Computed values

compound, symmetry, method, result
Cu2Sr3O4Cl2, "I4/mmm, tetragonal", r²SCAN, lowest optical vibration at Γ 68 cm⁻¹
Cd12Au7K2, "P-6, hexagonal", r²SCAN, volume 23 Å³/atom
YCa2Se3, "P-3m1, trigonal", PBEsol, shear modulus 40 GPa; Young's modulus 99 GPa
Al2SiTe, I-42d, HSE06+D3, theoretical band gap 1.5 eV
shandite Sn2Ni3S2, -, G₀W₀@r2SCAN, lifetime of electrons at 2 eV by G0W0 6.8 fs; inelastic mean free path of electrons at 2 eV by G0W0 3.2 nm; inelastic mean free path of electrons at 5 eV by G0W0 1.9 nm; lifetime of holes at 2 eV by G0W0 3.5 fs; inelastic mean free path of holes at 2 eV by G0W0 0.35 nm
AlEuLaO4, "I4mm, tetragonal", HSE06, theoretical band gap 1.1 eV
Zn4MgSe5, "P3m1, trigonal", phonons at Γ and the response to a field (r2SCAN+rVV10), "static permittivity, as AMSET was given it 8.7; polar phonon's effective energy 32 meV"
Sr2Cu5Al5, Amm2, r²SCAN, density 4.75 g/cm³; energy above competing phases 40 meV/atom; cohesive energy 3.71 eV/atom; states at Fermi level 0.33 per eV per atom